Computed values

With detailed balance with unit sticking on r2SCAN+rVV10//rev-vdW-DF2, we obtain for O$_2$ on the Si-terminated (111) surface of NiSi$_2$ (remark: the same calculation in rev-vdW-DF2 missed its lab check on binding energies; some starts fell apart, so it may be short-lived) a log10 of the desorption rate constant in s⁻¹ (200 °C) of -3.6, a log10 of the desorption rate constant in s⁻¹ (300 °C) of -0.3 and a log10 of the desorption rate constant in s⁻¹ (400 °C) of 2.0.

Calculations on substitutional N on the O site neighboring F in an interstitial position in alpha-quartz SiO$_2$ (charge +1, spin 1/2, about C1 symmetry, nucleus: Si with 3 O at 1.58 to 1.59 Å and 1 N at 1.85 Å, 1.85 Å from the atom with the most spin) with r2SCAN on HSE06 geometries yield a net spin on the atom (in its Voronoi cell) of -0.007 electrons.

With r2SCAN + SOC, we obtain for LaAg$_2$Si$_2$ [I4/mmm] (r2SCAN-relaxed structure) a mean Fermi velocity of 7.81 ×10⁵ m/s.

With r2SCAN+rVV10, we obtain for one triplet O2 molecule in low-k organosilicate glass (SiCOH) with a 2:3 CH3:Si ratio (Si$_{27}$C$_{18}$O$_{45}$H$_{54}$ supercell) (remark: not checked against measurements; the glass is a bond-switching model; the search can miss sites where the gas takes an electron or reacts; in some cells what the saddle joins is unconfirmed, or the top is approximate, as no saddle converged, or the gas only turns or shifts at the saddle) a barrier to permeation (highest point of the easiest path through the glass, relative to the free gas, median over 5 cells) of 0.07 eV, a barrier to permeation with zero-point energy (highest point of the easiest path through the glass, relative to the free gas, median over 5 cells) of 0.10 eV, a barrier to diffusion (highest point of the easiest path through the glass, relative to the lowest site, median over 5 cells) of 0.35 eV and a barrier to diffusion with zero-point energy (highest point of the easiest path through the glass, relative to the lowest site, median over 5 cells) of 0.35 eV.